1. Na$_2$AgCrBr$_6$ in R3: HSE highest Cr on-site moment magnitude within atom-centered spheres 2.97 μB
2. phase II sodium sulfate: r²SCAN calculated band gap 6.05 eV
3. CsKNpCl6 in P-31c: r2SCAN+rVV10 saturation magnetization 0.11 T
4. Nb$_2$As in Pmma: r²SCAN ⟨q$_{Bader}$⟩(Nb) 0.71 e, ⟨q$_{Bader}$⟩(As) -1.43 e
5. VNi4P16 in C2/c: r²SCAN free-carrier plasma frequency 1.68 eV, Fermi velocity v$_F$ (rms) 2.32 ×10⁵ m/s, product of resistivity and mean free path 44.2 ×10⁻¹⁶ Ω m², minimum plasma frequency 1.20 eV, maximum plasma frequency 2.01 eV, best-axis ρλ 33.6 ×10⁻¹⁶ Ω m²
6. Rb$_2$Hg$_2$SnTe$_4$ in C2/m: r2SCAN+rVV10 m$_e$* along b 0.21 m_0, effective electron mass in the a direction 0.36 m_0, electron effective mass perpendicular to the ab plane 2.3 m_0
7. Zr$_3$TaCo$_8$ in R3m: r²SCAN N(E$_F$) with SOC 0.71 per eV per atom, cohesive energy including spin-orbit coupling 5.27 eV atom⁻¹
8. NaFeVS3 in P21/m: r²SCAN m$_e$* along b 2.4 m_0, electron effective mass along a direction 2° from [101] 6.1 m_0, electron effective mass along a direction 16° from [10−1] 45 m_0
9. Mn$_{15}$Co$_4$Ga in P4/mmm: r²SCAN shear modulus μ 60.1 GPa, Young's modulus 150 GPa, Poisson ratio 0.25, ρ$_{calc}$ 7.07 g/cm³, bulk modulus under hydrostatic loading 101 GPa, universal anisotropy index A^U 3.9
10. Cu$_6$VWSe$_8$ in F-43m: r²SCAN B/G 2.03, longitudinal acoustic velocity 3.24 km s⁻¹, sound velocity v$_T$ (shear mode) 1.77 km s⁻¹, average sound velocity 1.97 km s⁻¹, Debye temperature 209 K, minimum lattice thermal conductivity κ$_{min}$ 0.48 W/(m·K)
11. GaHfSbO$_6$ in P4$_2$nm: r²SCAN number of 4s electrons per gallium atom in filled states 0.5, Ga 4s-band center vs. VBM (occupied states) -6.14 eV, number of 4p electrons per gallium atom in filled states 0.7, Ga 4p-band center vs. VBM (occupied states) -4.04 eV, number of 5d electrons per hafnium atom in filled states 1.6, Hf 5d-band center vs. VBM (occupied states) -3.53 eV
12. Cs$_2$KTl$_3$Br$_6$ in C2/m: r2SCAN+rVV10 number of 6p electrons per thallium atom in filled states 0.8, number of 4p electrons per bromine atom in filled states 5.6, Br 4p-band center vs. VBM (occupied states) -1.29 eV
13. BaCaLa2Se4 in P2/m: r2SCAN+rVV10 unscreened Drude plasma energy 3.65 eV, minimum Drude plasma frequency over polarization directions 3.38 eV, lowest plasmon energy ħω_pl 11.86 eV, fraction of incident sunlight absorbed by an opaque specimen 63 %, daylight transmittance of a 10 nm film 84 %, hyperbolic bandwidth 0.00 eV
14. Li3Ce3USe8 in R-3m: r2SCAN+rVV10 atomic volume 26.4 Å³/atom
15. TlAu(IO3)4 in C2: r²SCAN number of 5p electrons per iodine atom in filled states 2.3, I 5p-band center vs. VBM (occupied states) -5.22 eV, number of 2p electrons per oxygen atom in filled states 4.9, O 2p-band center vs. VBM (occupied states) -2.63 eV
16. Y$_2$Au$_2$Sn$_3$ in Cmcm: r²SCAN CIELAB lightness L* 83, CIE 1976 a* coordinate 2, colour coordinate b* 3, colour coordinate C* (CIELAB) 4